Calculated properties

* PSi (space group P-3m1), Ge on the Si site, on 1 of 18 sublattice sites: r2SCAN+D3(BJ) cell length a 3.530 angstrom, c 7.611 angstrom, average distance from the dopant site to its 4 nearest neighbors 2.337 angstrom, relative change in mean atomic volume 0.348 %
* As2PdY2 (11-20) (space group P63mc), 6.4 Å thick: hybrid DFT (HSE06) (remark: doubtful: this k-mesh is coarse for a metal) ionisation energy 4.11 eV
* LiVF6 (space group C2/m), (100) surface, 11.3 Å film: HISS CBM depth below vacuum 6.84 eV
* Sr3GeN3 (space group R-3), Sn substituting for Ge, 1 in 6: hybrid DFT (HSE06) computed energy separation between the highest filled and lowest empty states 0.861 eV
* Ag4S3SeTe4Y4 (space group Pm): hybrid DFT (HSE06) atomic volume 26.1 Å^3/atom
* AgZn4 (space group C2/m): hybrid DFT (HSE06) computed energy band gap 0.00 eV
* Nb3Ti4 (110) (space group I4/mmm), 6.9 Å thick: HISS computed energy band gap 0.00 eV
* PdNiGe (space group P4/nmm), Fe substituting for Ni, 12.5% Fe: OFR2 DOS near E_F (about ±0.4 eV) 0.366 states/eV per atom
* Cd7S2Se3Te2 (space group Cm), As on the Te site (site 2 of 2), on 1 of 6 sublattice sites: hybrid DFT (HSE06) (remark: doubtful: a missing or small moment may come from starting with too little spin, or none) computed widest band gap in the vicinity of the Fermi level 0.636 eV, computed energy separation between the highest filled and lowest empty states 0.000 eV, total magnetic moment per cell 0.000 Bohr magnetons, largest single-site spin moment (m_max) 0.000 Bohr magnetons
* AlB3N4 (11-20) (space group R3m), 4.0 Å thick: DFT (r2SCAN) ionisation energy 5.49 eV
* LaYRuPd (space group F-43m), (110) surface, 9.9 Å film: DFT (r2SCAN) mean nearest-neighbour (NN) spacing 2.791 angstrom, distance between the top and bottom atomic planes of the slab 7.817 angstrom, separation of the closest pair of atoms 2.556 angstrom
* CuIr2Nb, slab model of the (100) surface, ~8 Å thick ({110} of the parent tetragonal lattice), outermost Cu replaced by Zn: DFT (r2SCAN) workfunction 4.69 eV
* GePb3Si3Sn (space group Cm): DFT (PBEsol) atomic volume 29.1 Å^3/atom
* ordered InP0.375As0.625 (space group R3m), neutral vacant In site (site 3 of 8), pure-element reservoirs, 48-atom supercell: DFT (PBEsol) (remark: doubtful) E_form 4.19 eV
* LaYSn2 (space group Pm): DFT (r2SCAN) atomic volume 30.0 Å^3/atom
* ordered ScSe0.8S0.2 (space group I4/m): PET-MAD-S 1.6 (machine-learned potential) (remark: without LO-TO splitting) maximum zone-center phonon frequency (no LO-TO splitting) 328 cm⁻¹